Computed values

compound	case	theory	μ_after − μ_before for the surface in this step (per cell, outward component, without any gaseous product) [e Å]
hydroxylated α-cristobalite SiO2(101) (single silanols, 4.9 OH/nm²)	reaction O-H* + Al(acac)3 → O-Al(acac)2* + Hacac (first ligand exchange), cell area 1.63 nm²	r2SCAN+rVV10	0.84